{"formula": "hafnium oxide", "case": "thin (100)-oriented layer, about 10 Å thick, with sulfur in place of the outermost oxygen", "xc": "HSE06@PBE", "calculated minimum direct band gap [eV]": 2.688}